First-principles data

According to PBEsol, Sc5RhIn4 in P4/mmm has a compression modulus of 82 GPa.
According to HSE06, a substitutional As impurity at the Te site in Mg₂CdHgTe₄ in I4̄ (1 out of 16) has a computed largest gap near EF of 1.686 eV, a computed energy gap between occupied and unoccupied states of 0.000 eV and a largest local spin magnetic moment μ_spin of 0.205 μB.
According to rMS-RPBEl, Y2Ir3Rh in R-3m has an electronic density of states near the Fermi level (within about 0.4 eV) of 0.748 states/eV per atom.
At the r2SCAN level, Cr₂Co₃Ni₃ in Fmmm (remark: doubtful: the cells may be in different spin or electronic states, so their differences needn't come from the stated change) shows a compression modulus of 163 GPa.
At the r2SCAN level, YSO in Cmce shows a harmonic average of the effective mass of holes over crystal directions of 0.605 m₀.
At the SOGGA level, NaMg₂AlSe₄ in I4̄2m shows an average ε∞ of 4.768, a long-wavelength refractive index n∞ averaged over polarisation directions of 2.183 and a refractive index difference ne − no of 0.032.
At the PBEsol level, BaZnCdGa₂ in C2 shows a V/N of 22.7 Å3/atom.
According to HSE06, CaLa₂Ni₄Ga₂ in C2/m has an electronic density of states near the Fermi level (within about 0.2 eV) of 0.483 states/eV per atom.
According to SevenNet-0 (machine-learned potential), HfTiSiGeO₈ in Imm2 (remark: doubtful: the cell and its end members may not have kept one structure) has an energy of mixing ΔE_mix (reference states: HfTiGe₂O₈ and HfTiSi₂O₈, both in space group Imm2) of 4.126 meV atom⁻¹.
At the r2SCAN level, a neutral Pt antisite on the Mo site in Mo₂RhPt in P4/mmm (relative to the pure elements, supercell of 32 atoms) shows an energy of formation of 0.18 eV.
According to PBEsol+DMFT, Pt substituting for Fe in Ta4FeP in P4/mcc (1 in 4) has a maximum long-time d-shell magnetic moment in the paramagnetic phase of 0.213 μB and a maximum short-time (τ = 0) d-shell moment of 1.740 μB.
According to r2SCAN, AgZn₄ in Immm has a lattice parameter a of 3.010 Å, a unit cell dimension b of 3.598 Å, a cell length c of 13.71 Å, a crystallographic density Dx of 8.265 g/cm³, an average nearest-neighbor distance of 2.676 Å and a min. internuclear distance of 2.658 Å.
At the RS-DDH level, ordered CdS₀.₂Te₀.₈ in Cm shows a computed largest gap near EF of 1.284 eV and a computed energy gap between occupied and unoccupied states of 1.284 eV.
According to HSE06, Rb2Pt4Se3S3 in P1 has a crystallographic density Dx of 6.847 g/cm³, an average nearest-neighbor distance of 2.552 Å, a lattice parameter a of 7.178 Å, a unit cell dimension b of 7.236 Å, a cell length c of 7.861 Å and a Se–neighbour distance averaged over the 3 closest atoms of 2.466 Å.
According to HSE06, Y₄AsTe₃ in I4/mmm has a computed band gap of 0.00 eV.
At the WC level, the (001) surface of VNbO4 in I41/a (5.1 Å film) shows a largest local spin magnetic moment μ_spin of 1.761 μB.
At the GAM level, the (100) facet of LaCuIn₃ in I4mm (t_film = 4.5 Å) (remark: doubtful: it includes the strain energy of another functional's geometry) shows a surface energy of 0.69 J/m².
At the rVV10 level, a freestanding sheet of Eu₃Bi₂S₄F₄ in I4/mmm (1-layer-thick film) shows an E_form of -2.39 eV atom⁻¹.
At the r2SCAN+SOC level, a neutral Cu antisite on the Pd site (site 2 of 5) in Pd₁₂CuSn₃ in P4/mmm (relative to the pure elements, supercell of 32 atoms) (remark: doubtful: it includes the strain energy of another functional's geometry) shows an energy of formation of 0.36 eV.
At the r2SCAN level, a substitutional Y impurity at the Ti site in L12 TiIr₃ in Pm3̄m (1 out of 8) shows a lattice parameter a of 3.881 Å, an average nearest-neighbor distance at the 12-coordinate dopant site of 2.824 Å and a per-atom volume change ΔV/V0 of 1.799 %.
At the LDA level, calcite-type FeBO₃ in R3̄c shows a largest local spin magnetic moment μ_spin of 3.571 μB. When FeBO3 (R-3c) is measured, the ordered moment is 4.7 μB (for Fe, 77 K).
According to HSEsol, Ag₃InSn₂ in Cmcm has a computed band gap of 0.00 eV.
According to PET-MAD-S 1.6 (machine-learned potential), Nb₁₀AgAu in C2/m has a Voigt–Reuss–Hill shear modulus of 41.87 GPa, an isotropic Young's modulus in the Voigt–Reuss–Hill (VRH) scheme of 114.6 GPa, a highest phonon frequency at q = 0 for the cell used in the calculation of 208.2 cm-1, an energy of mixing ΔE_mix (reference states: Nb₅Ag and Nb₅Au, both in space group Cmmm) of -2.748 meV atom⁻¹, a VRH Poisson's ratio of 0.369 and a polycrystalline P-wave velocity of 4.602 km s⁻¹.
According to PBEsol, Mg₆CrNiO₈ in P4/mmm has an electronic density of states near the Fermi level (within about 0.4 eV) of 0.156 states/eV per atom, a spin polarisation in the vicinity of the Fermi level of -29.62 % and a largest local spin magnetic moment μ_spin of 2.866 μB.